formula; space group; case; theory; remark; result
rhombohedral CHf₂In₂; R-3m; -; PET-OMAD-S (machine-learned potential); -; "elastic constant C44 31.59 GPa; Poisson's ratio (Hill average) 0.287; longitudinal speed of sound in a polycrystal 4.049 km/s; transverse speed of sound in a polycrystal 2.215 km/s; elastic Debye temperature 275.7 K"
rhombohedral Re₃S₄Te₄Zr; R3m; -; MACE-MPA-0 (machine-learned potential); -; volume 23.2 Å³ per atom
monoclinic Ag₂HgSe₃SiTe; Cm; +1.5% biaxial strain in the (010) plane; r²SCAN; -; volume 27.5 Å³ per atom
trigonal AlNi₄Ti₂Zn; P-3m1; -2.4% uniaxial strain along [1-100]; HISS; -; volume 12.8 Å³ per atom
tetragonal Mo₆NbRu; P4/mmm; -; GGA-PBEsol; -; "reflectance at 589 nm 65.80 %; refractive index at 589 nm 4.029; refractive index at 193 nm 0.842"
hexagonal MoPt₅; P-62m; -; AM05; doubtful: it includes the strain energy of another functional's geometry; energy of formation -0.18 eV per atom
tetragonal Bi₃La₂PdRh₄; P-4m2; -; HSE; -; computed band gap 0.00 eV
hexagonal Ge₂Nb₃SiV₃; P-62m; -; r²SCAN; -; "density 7.296 g/cm³; mean distance to the nearest neighbour 2.550 Å; lattice constant a 6.782 Å; lattice constant c 3.456 Å; mean distance from the V site to its 12 nearest neighbours 2.797 Å"
TaCu5; P-62m; -; vdW-DF-cx; -; density of states within about 0.2 eV of the Fermi level 0.430 states/eV per atom
rhombohedral BeCd₆S₇; R3m; -; PET-OMat-S (machine-learned potential); -; "shear modulus (Hill average) 12.10 GPa; Young's modulus (Hill average) 33.84 GPa; elastic constant C11 65.76 GPa; elastic constant C12 54.47 GPa; elastic constant C13 38.77 GPa; elastic constant C33 106.7 GPa"
tetragonal AgCo₄; I4/m; -1.5% biaxial strain in the (001) plane; GGA-PBEsol; -; volume 11.5 Å³ per atom
monoclinic Ge₂Pu; C2/c; +0.75% uniaxial strain along [001]; HSE; -; net moment 0.00 μB per atom
monoclinic HgK₂Se₂; C2/m; -; GGA-PBEsol; -; "hole mass (harmonic mean over directions) 0.987 m_e; shear modulus (Hill average) 3.92 GPa; Young's modulus (Hill average) 10.48 GPa; Poisson's ratio (Hill average) 0.337; longitudinal speed of sound in a polycrystal 2.012 km/s"
In2Al4As3Bi3; P3m1; -; vdW-DF2; -; volume 32.7 Å³ per atom
tetragonal Pt₃Sb₄Sr₂Zr; P-4m2; -; AM05; -; energy of formation -0.77 eV per atom
tetragonal CuFSeSr; P4/nmm; -; GGA-PBEsol; -; energy of formation -2.06 eV per atom